Calculated properties

ordered In0.25Ga0.75Se, Al-on-Ga substitution (AlGa) (site 3 of 3) in a sheet, on 1 of 12 sublattice sites by vdW-DF3-opt2 -> ionization energy 6.10 eV
(100)-oriented ordered CdSe0.8Te0.2 surface (#82), 19.5 Å thick film by DFT-HSE06 -> ionization energy 6.05 eV
Ca1 O3 Sn1, (110) slab, thickness t ≈ 12 Å (ordered-cell indices), Ba substitution at the outermost Ca sites by HISS (remark: doubtful: the cells may differ in a second way, such as a distortion that only some of them made, so their differences needn't come from the stated change) -> ionization energy 5.97 eV
Mg3Sn5O8 (Cmm2), sheet, 1 layer by r²SCAN+rVV10 (remark: doubtful) -> ionization energy 5.23 eV
AcSbOSe2 (P4/nmm), sheet, 1 layer by r²SCAN+rVV10 -> ionization energy 5.16 eV
(100)-oriented Al6 P5 Sb1 surface (#5), 11.8 Å thick film by DFT-HSE06 -> ionization energy 5.75 eV
(001)-oriented Mg1 O4 Ru1 surface (#13), 10.1 Å thick film by HSE03 -> ionization energy 6.55 eV
(001)-oriented O2 Ta1 surface (#14), 5.1 Å thick film by DFT-HSE06 -> ionization energy 5.21 eV
(001)-oriented antiferroelectric NaCN surface, 4.9 Å thick film by HISS -> ionization energy 8.82 eV
ordered PtS1.5Se0.5 (#8), isolated sheet, 2-layer-thick film by WC (remark: doubtful) -> ionization energy 5.88 eV
(001)-oriented ordered In0.5GaAl0.5S3 surface (#15), 12.4 Å thick film by DFT-r2SCAN -> ionization energy 6.64 eV
ordered InGaS1.5Te1.5, isolated sheet by HISS+SOC (remark: doubtful) -> ionization energy 5.64 eV
InAl3P2As2 (Cm), (010) surface, 4.0 Å film by DFT-HSE06 -> ionization energy 6.20 eV
(001)-oriented Ag2 Ge1 S4 Sr1 surface (#23), 7.6 Å thick film by optB88-vdW -> ionization energy 5.69 eV
KNaGdTaO5 (P4/nmm), (100) surface, 8.5 Å film by HISS -> ionization energy 5.60 eV
(001)-oriented Ir1 O4 Sc1 surface (#14), 3.5 Å thick film by HISS -> ionization energy 7.83 eV